DFT results

r²SCAN predicts that migration of the Sn interstitial in trigonal silicon dioxide (SiO2) (P3221) (α-quartz, q = +2) (remark: The lowest form's or the saddle's largest moves, in the smaller cell and then in HSE06, add up to over 0.8 Å, so HSE06's value is less sure) has a migration barrier (along [0 0 1]) of 0.21 eV and a upper bound on the migration barrier (in all three dimensions) of 1.69 eV. r²SCAN predicts that Nb14S5 (Pnma) has a nearest neighbours (Nb–S) of 2.47 Å. HSE06 gives Al on the La site complexed with Zr on the La site (AlLa–ZrLa) in A-lanthanum(III) oxide (remark: shallow levels aren't counted) a lowest stable charge of -1 e. r2SCAN+rVV10 predicts that a self-trapped hole in orthorhombic niobium oxytrifluoride (NbOF3) (Cmcm) has a trapping energy of 0.98 eV, a level above valence band of 3.43 eV, a distortion energy of 2.45 eV and a hopping barrier of 0.24 eV. r2SCAN with HSE06 band edges gives a Ga antisite on the S site (GaS) in monoclinic GaAuS2 (Cc) (4a (0.17, 0.38, 0.18)) (remark: further charges may be stable) a transition level above valence band (-2/-3) of 1.97 eV and a transition level below conduction band (-2/-3) of 0.17 eV. HSE06 predicts that N on the O site (NO) in orthorhombic calcium orthostannate (Ca2SnO4) (Imma) (8h position, fractional coordinates 0, 0.04, 0.25) has a transition level above valence band (0/-1) of 2.33 eV and a transition level below conduction band (0/-1) of 1.41 eV. HSE06 predicts that the (110) surface of Sr2MgWO6 (Fm-3m) (ending in 2 O over Sr2MgWO2, from the bulk band edges) has an electron affinity of 2.8 eV. r2SCAN+rVV10 with HSE06 band edges predicts that a Te antisite on the W site (TeW) in 2H-tungsten telluride has an emission width at 300 K (hole capture at charge -1) of 0.27 eV. r2SCAN with HSE06 band edges gives Se on Cd's site in CdZn4Se5 (R3m) a transition level above valence band (+2/+1) of 0.16 eV, a transition level below conduction band (+2/+1) of 1.74 eV, a transition level above valence band (+1/0) of 0.38 eV, a transition level below conduction band (+1/0) of 1.53 eV, a transition level above valence band (0/-2) of 1.54 eV and a transition level below conduction band (0/-2) of 0.36 eV. r²SCAN predicts that a cubic ordered Mg0.25Zn0.75Se(100) slab (P-43m) (top layer a half-occupied layer of Zn, then 2 Se) has an outer atoms move out from slab middle (Zn) of -1.21 Å. r²SCAN gives the (11-20) surface of SrAlSiH (P3m1) (ending in SrAlSiH over SrAlSiH) a surface energy of 1.0 J/m². r2SCAN+U+rVV10 predicts that trigonal MnLi2Br6 (P-31m) has a layer electron affinity of 6.52 eV, a layer net moment of 3 μB per formula unit, a layer thickness between outermost nuclei of 2.90 Å, a layer strain when freed of 0.2 %, a layer spacing in the crystal of 6.21 Å and a shortest contact between layers of 3.87 Å. r2SCAN+rVV10 predicts that a neutral vacancy on the As sublattice (VAs) in cubic ordered AlSb0.75As0.25 (P-43m) (As-rich growth conditions) has a unrelaxed formation energy of 4.84 eV and a change of net moment of 1 μB. r2SCAN with HSE06 band edges predicts that O on the Se site (OSe) in trigonal Pt2TlSe3 (P-3m1) has a unpaired electrons (charge 0) of 0.00, a unpaired electrons (charge -1) of 1 and a unpaired electrons (charge -2) of 0.00. r²SCAN gives an orthorhombic Cu3AsSe2S2(010) slab (Fmm2) (top layer Cu2Se2, then CuAsS2) a work function of 5.6 eV. r²SCAN gives orthorhombic NiNbP (Pnma) a volume of 13 Å³ per atom.